Calculated properties

Task: estimate the r2SCAN+rVV10 result for NaTlAc2Te4 in P2/m (at 300 K).
Answer: upper cut-off frequency enclosing 50% of the integrated spectral thermal conductivity κ(ω) for 100 nm grains 31 cm⁻¹ and upper cut-off frequency enclosing 90% of the integrated spectral thermal conductivity κ(ω) for 100 nm grains 63 cm⁻¹

Task: estimate the DFT (r2SCAN) result for KY2CuS4 in Cmcm (T/K = 600).
Answer: upper cut-off frequency enclosing 50% of the integrated spectral thermal conductivity κ(ω) for 100 nm grains 57 cm⁻¹ and upper cut-off frequency enclosing 90% of the integrated spectral thermal conductivity κ(ω) for 100 nm grains 142 cm⁻¹